Computed values

crystal  symmetry  theory  result
Rb3Te4U  P2/c, No. 13  r²SCAN+rVV10  mean Bader charge (Rb) 0.78 e; mean Bader charge (U) 1.78 e; mean Bader charge (Te) -1.03 e
MgRh2Sn4  R-3m, No. 166  DFT-r2SCAN  field gradient Vzz (Mg) -2.89 ×10²¹ V/m²; field gradient's asymmetry (Mg) 0.00; quadrupole coupling size (Mg) 13.9 MHz; highest NQR line (Mg) 4.17 MHz; field gradient Vzz (Rh) 1.82 ×10²¹ V/m²; field gradient's asymmetry (Rh) 0.00
BCo2Ga2Y  P4/mmm, No. 123  DFT-r2SCAN  electrons per atom (filled shells, Ga 4p) 2.3; band centre from the Fermi level (filled shells, Ga 4p) -3.29 eV; electrons per atom (filled shells, B 2p) 2.5; band centre from the Fermi level (filled shells, B 2p) -3.78 eV
Ag5Cl8La  I-4, No. 82  r²SCAN + SOC  valence spin splitting 23 meV; conduction spin splitting 0.00 meV
ordered Ba0.5Ca0.5RuSi  P4mm, No. 99  DFT-r2SCAN  mean Bader basin volume (Ba) 32.0 Å³; mean Bader basin volume (Ca) 17.7 Å³; mean Bader basin volume (Ru) 20.7 Å³; mean Bader basin volume (Si) 24.7 Å³
HfIr3Y2  P4/mmm, No. 123  DFT-r2SCAN  states at Fermi level with spin-orbit coupling 0.42 per eV per atom; cohesive energy with spin-orbit coupling 6.47 eV/atom
SrCaAu  Pnma  DFT-r2SCAN  volume 31.6 Å³/atom
AsO5U  C2/c, No. 15  r²SCAN+U  electron density of states mass 5.0 m_e; effective density of conduction states at 300 K 2.8e+20 per cm³; distance to the next conduction band of its spin 0.18 eV; hole density of states mass 43 m_e; effective density of valence states at 300 K 7.1e+21 per cm³; distance to the next valence band of its spin 0.96 eV
BaCuN  P4_2/mmc, No. 131  DFT-r2SCAN  colour CIELAB (L*) 61; colour CIELAB (a*) -1; colour CIELAB (b*) 5; colour CIELAB (C*) 5
Pt4Si  I4/m, No. 87  DFT-r2SCAN  plasma frequency 5.89 eV; rms Fermi velocity 6.50 ×10⁵ m/s; resistivity times mean free path 9.76 ×10⁻¹⁶ Ω m²; lowest plasma frequency 5.14 eV; highest plasma frequency 7.16 eV; resistivity times mean free path along best axis 6.67 ×10⁻¹⁶ Ω m²
CaCuF6Rh  P4_2nm, No. 102  DFT-r2SCAN  bulk over shear modulus 4.51; longitudinal sound speed 5.06 km/s; transverse sound speed 2.09 km/s; mean sound speed 2.37 km/s; Debye temperature 297 K; minimum lattice thermal conductivity 0.91 W/(m K)
B2CrMo2  P4/mbm, No. 127  DFT-r2SCAN  nearest neighbours (B–B) 1.87 Å; nearest neighbours (Mo–B) 2.32 Å; nearest neighbours (Cr–B) 2.35 Å